Simulation summary

[r2SCAN-D4//ωB97X-D3(BJ)] gas-phase ion-pair formation e⁻ + Sn(CH2SiMe3)Cl3 → SnCl3⁻ + CH2SiMe3⁺ (rearranged) + e⁻ (remark: not checked against measurements): thermochemical onset at 0 K = 5.29 eV
[B2GP-PLYP-D3(BJ)//ωB97X-D3(BJ)] the gas-phase dissociative ionization e⁻ + MoOCl(OtBu) → MoOCl⁺ + OtBu + 2 e⁻ (remark: not checked against measurements): thermochemical onset at 0 K = 12.64 eV
[ωB97M-V//ωB97X-D3(BJ)] gas-phase dissociative ionization e⁻ + CrO2Me2 → CrO2Me⁺ (rearranged) + CH3 + 2 e⁻ (remark: not checked against measurements; unsure, as CCSD(T) disagrees; the double hybrid and the other functionals disagree): thermochemical onset at 0 K = 9.84 eV
[B2GP-PLYP-D3(BJ)//ωB97X-D3(BJ)] gas-phase dissociative ionization e⁻ + TaCl4(NEt2) → TaCl4⁺ + NEt2 + 2 e⁻ (remark: not checked against measurements): thermochemical onset at 0 K = 10.59 eV